Simulation summary

Crystal; Case; Method; Remark; Initial-state O 1s binding-energy shift (relative to its element's mean in the defect-free film) [eV]; Initial-state O 1s binding-energy shift (relative to the same atom without the defect) [eV]
a-InGaZnO4 obtained at a quenching rate of 270 K ps⁻¹; "O atom (bonded to 1 In and 3 Zn; 3.28 Å from the defect) at an O vacancy holding one H (charge +1; as H on metal; the missing O was bonded to 1 In, 1 Ga and 2 Zn; nearest metals Zn at 1.6 Å, In at 2.2 Å, Zn at 2.6 Å, Ga at 3.1 Å and In at 3.4 Å)"; DFT-r2SCAN; "not checked against measurements; a learned potential made the glass; includes a lasting rearrangement of the glass; without the cell's charged background, about 0.2 eV higher per unit of positive charge; with the core hole its sign may differ"; -0.49; -0.29